Within DFT (r2SCAN), hexagonal RuSc6Se2 (P-62m) is found to have a formation energy of -0.94 eV/atom.
monoclinic InCuAgTe3 (Cm) was studied in DFT-PBEsol, where its electronic density of states near the Fermi level (within about 0.2 eV) equals 0.458 states/eV per atom.